* ferroelectric o-phase (Pca21) Hf0.5Zr0.5O2 (001) layer between two grounded Mo (110) contacts, 8 cation monolayers, ordered alloy, bcc Mo electrodes strained to the film's in-plane lattice, abrupt single-domain, P up relative to a cubic fluorite reference, one H added between cation planes 7 and 8 numbered from the bottom, 1 per 79 Å², neutral supercell: PBEsol on r2SCAN+rVV10 geometries (remark: not checked against measurements) incorporation energy of the added H relative to H2 at 0 K, uncorrected 0.05 eV
* ferroelectric o-phase (Pca21) Hf0.5Zr0.5O2 (001) layer between two grounded W (110) contacts, 8 cation monolayers, ordered alloy, bcc W electrodes strained to the film's in-plane lattice, abrupt single-domain, P up relative to a cubic fluorite reference, one H added between cation planes 4 and 5 numbered from the bottom, 1 per 79 Å², neutral supercell: PBEsol with a finer k-mesh on r2SCAN+rVV10 geometries (remark: not checked against measurements) incorporation energy of the added H relative to H2 at 0 K, uncorrected 0.83 eV
* a shorted capacitor of polar (Pca21) Hf0.5Zr0.5O2 (001) between Ti-ended TiN(111) electrodes, 8 cation planes thick, ordered alloy, rock-salt TiN strained to fit the film, abrupt single-domain model, polarization counted from cubic fluorite, polarized from bottom to top, with one added H atom between cation planes 7 and 8 from the bottom, one per 79 Å², neutral cell: LDA on r2SCAN+rVV10 geometries (remark: not checked against measurements; the film became distorted at an interface) incorporation energy of the added H relative to H2 at 0 K, uncorrected -0.11 eV